Calculated properties

We ran HSE06 on r²SCAN geometries on β-Ga$_2$O$_3$:Si (C2/m) with [Si] = 1.6×10²¹ cm⁻³ (4.17% of the Ga sites) (neutral impurity under periodic boundary conditions, site surrounded by 4 O, site-symmetry group m (C$_s$), cell held at the undoped r2SCAN lattice, without spin-orbit coupling) (remark: not checked against measurements) and found that its number of free electrons per dopant atom is 1 and its theoretical energy gap of the pure host crystal is 4.149 eV.

We ran TASK on r²SCAN geometries on hexagonal ZnO (P63mc) with Y substituting for 6.25% of the Zn atoms (2.6×10²¹ cm⁻³) (periodic charge-neutral doping, pristine r2SCAN lattice constants, SOC not included) (remark: not checked against measurements) and found that its number of free electrons per dopant atom is 1.

When GaN (P63mc) with O on 6.25% of the N sites (2.7×10²¹ cm⁻³) (periodic array of neutral dopants, at the undoped r2SCAN lattice, no spin-orbit coupling) is calculated with r²SCAN (remark: not checked against measurements), the number of free electrons per dopant atom is 1.

We ran TASK on r²SCAN geometries on cubic SiC (3C, F-43m) doped with 7.6×10²⁰ cm⁻³ Te (1.56% of the Si sites) (periodic charge-neutral doping, pristine r2SCAN lattice constants, SOC not included) (remark: not checked against measurements) and found that its number of free electrons per dopant atom is 2.

We ran LAK on r²SCAN geometries on hexagonal GaN (P63mc) with Si substituting for 2.78% of the Ga atoms (1.2×10²¹ cm⁻³) (periodic charge-neutral doping, pristine r2SCAN lattice constants, SOC not included) (remark: not checked against measurements) and found that its number of free electrons per dopant atom is 1.

When zinc-blende SiC (3C, F-43m) with 3.7% P substitution on the Si sublattice (1.8×10²¹ dopants/cm³) (periodic charge-neutral doping, pristine r2SCAN lattice constants, SOC not included) is calculated with HSE06 on r²SCAN geometries (remark: not checked against measurements), the number of free electrons per dopant atom is 1 and the theoretical energy gap of the pure host crystal is 2.224 eV.

When zinc-blende SiC (3C, F-43m) with 3.12% Sb substitution on the C sublattice (1.5×10²¹ dopants/cm³) (periodic charge-neutral doping, pristine r2SCAN lattice constants, SOC not included) is calculated with LAK on r²SCAN geometries (remark: not checked against measurements), the number of free electrons per dopant atom is 1.

We ran LAK on r²SCAN geometries on hexagonal ZnO (P63mc) with Si substituting for 2.78% of the Zn atoms (1.2×10²¹ cm⁻³) (periodic charge-neutral doping, pristine r2SCAN lattice constants, SOC not included) (remark: not checked against measurements) and found that its number of free electrons per dopant atom is 2.

We ran TASK on r²SCAN geometries on Bi-substituted SiGe (F-43m, 3.7% Bi occupancy on the Ge site, 8.7×10²⁰ cm⁻³) (ordered alloy, neutral dopants in a periodic supercell, undoped r2SCAN lattice parameters, without SOC) (remark: not checked against measurements) and found that its number of free electrons per dopant atom is 1.

When As-doped Si (Fd-3m, 2.3×10²⁰ cm⁻³, 0.463 at.% substitutional As) (periodic charge-neutral doping, pristine r2SCAN lattice constants, SOC not included) is calculated with r²SCAN (remark: not checked against measurements), the number of free electrons per dopant atom is 1.

We ran HSE06 on r²SCAN geometries on SiGe (F-43m) with Sb on 3.7% of the Si sites (8.7×10²⁰ cm⁻³) (ordered alloy, periodic array of neutral dopants, at the undoped r2SCAN lattice, no spin-orbit coupling) (remark: not checked against measurements) and found that its number of free electrons per dopant atom is 1 and its theoretical energy gap of the pure host crystal is 1.100 eV.

We ran r²SCAN on hexagonal ZnO (P63mc) with Zr substituting for 6.25% of the Zn atoms (2.6×10²¹ cm⁻³) (periodic charge-neutral doping, pristine r2SCAN lattice constants, SOC not included) (remark: not checked against measurements) and found that its number of free electrons per dopant atom is 2.